Calculated properties

| Crystal | Theory | Electron barrier [eV] |
|---|---|---|
| wurtzite-structured BeO(11$\bar{2}$0)/Pd(111) interface | r²SCAN+rVV10 with HSE06 band edges | 5.62 |